First-principles data

crystal; symmetry; case; theory; remark; result
Y5Te; #123; -; PET-OMat-S (machine-learned potential); without LO-TO splitting; maximum zone-center phonon frequency (no LO-TO splitting) 150 cm^-1
SrCa2Se3; #164; -; M11; -; calculated electronic band gap 7.40 eV
La2AgAuIn2Ga4; C2; +0.8% biaxial strain in the (001) plane; PET-OMat-S (machine-learned potential); -; "strain energy per atom 1.098 meV per atom; half-trace of the in-plane stress tensor (compression negative) 0.970 GPa"
Na2MnSnS4; I-4; -; DFT-PBEsol; -; magnetic moment per atom 0.00 μB/atom
HfW2NbSi4; Pm; -; MACE-MPA-0 (machine-learned potential); without LO-TO splitting; maximum zone-center phonon frequency (no LO-TO splitting) 401 cm^-1
MgCdZnTe3; #1; -; DFT-r2SCAN; -; lowest ω_opt(Γ) (< 0 if imaginary) 35.73 cm^-1
CoNi2Zn3; #123; -; DFT-HSE06; -; "density of states N(E) averaged over approximately EF ± 0.2 eV 0.281 states/eV per atom; GH 72.15 GPa; Young's modulus (Voigt–Reuss–Hill average) 188.0 GPa; C11 200.3 GPa; C12 147.2 GPa; C13 127.5 GPa"
Pt2Cu5Ni; #139; biaxially strained by +2% in the (100) plane, cell otherwise fixed; BEEF-vdW; doubtful: the average over energy may be far from the value at the Fermi level itself, and can even change the other way; density of states N(E) averaged over approximately EF ± 0.2 eV 0.738 states/eV per atom